DFT results

- breakdown of Al(CH2CHCH2)(CH3)2 already adsorbed on Al/Ni-terminated NiAl(110) into Al(CH3)2* and CH2CHCH2*: harmonic transition-state theory on optB88-vdW//rev-vdW-DF2 (remark: the same calculation in rev-vdW-DF2 missed its lab check on barriers; the saddle has no imaginary mode on a rigid slab) log10 of the forward rate constant in s⁻¹ at 200 °C 10.9, log10 of the forward rate constant in s⁻¹ at 300 °C 11.3, log10 of the forward rate constant in s⁻¹ at 400 °C 11.6, log10(k_rev/s⁻¹) at 300 °C, per site at unit coverages 8.6, log10 of the reaction probability per gas-surface collision at 300 °C 0.0
- SiCl4(ads) → SiCl3(ads) + Cl(ads) on Si-terminated PtSi(011) (axes b < a < c): RPBE//rev-vdW-DF2 (remark: not checked against measurements) ΔrE for separately adsorbed species -1.35 eV